Calculated properties

According to DFT-HSE06, a substitutional F impurity at the Te site (F_Te) in ordered Hg0.5Cd0.5Te0.5Se0.5 (R3m, no. 160) has a donor level (+1/0) above E_v of 0.40 eV and a donor level (+1/0) below E_c of 0.00 eV.

At the r²SCAN+rVV10 level, a random substitutional alloy of CuAlxGa1−xTe2 (x = 0.25) (I-42d, no. 122) shows a mean nearest-neighbour Al–Te distance of 2.63 Å and a mean nearest-neighbour Ga–Te distance of 2.64 Å.

According to DFT-r2SCAN, the (010) surface of rubidium ozonide (P21/c, no. 14) (terminated by O over O and Rb2O2) has an E_SS − E_V (filled surface states) of 0.37 eV and a scalar surface stress ½ Tr f (positive if tensile) of 0.2 N/m.

At the r²SCAN with HSE06 band edges level, a N monovacancy (V_N) in zinc-blende aluminium nitride (in the growth that favours it most) shows a ΔE_f(q = +3) with the Fermi energy at the VBM of -2.92 eV, a ΔE_f(q = +2) with the Fermi energy at the VBM of -2.26 eV, a ΔE_f(q = +1) with the Fermi energy at the VBM of -1.13 eV, a ΔE_f(q = 0) with the Fermi energy at the VBM of 3.04 eV and a ΔE_f(q = -1) with the Fermi energy at the VBM of 7.86 eV.

According to DFT-HSE06, a Sn–Al defect pair (Sn_In–Al_Ga) in indium gallium zinc oxide (P2/m, no. 10) (an ordered alloy) (remark: shallow levels aren't counted) has an only stable charge state of 1 e.

According to r²SCAN+rVV10, the (100) surface of C6H16Ag2Cl4N2 (P21/c, no. 14) (terminated by Ag over Cl, from the bulk band edges) has an E_vac − E_CBM of 3.28 eV.

According to DFT-HSE06, a native Mo interstitial (Mo_i) in scheelite-type strontium molybdate(VI) has a transition level (+5/+4) above E_v of 0.56 eV, a transition level (+5/+4) below E_c of 4.69 eV, a transition level (+4/+3) above E_v of 1.04 eV, a transition level (+4/+3) below E_c of 4.20 eV, a triple donor level (+3/+2) above E_v of 2.25 eV and a triple donor level (+3/+2) below E_c of 2.99 eV.

At the r²SCAN with HSE06 band edges level, N on O's site in Pb5Zr4TiO15 (Cm) (site 2a at 0.4 0 0.42) shows a triple donor level (+3/+2) above E_v of 1.17 eV, a triple donor level (+3/+2) below E_c of 2.82 eV, an acceptor level (0/-1) above E_v of 1.24 eV and an acceptor level (0/-1) below E_c of 2.75 eV.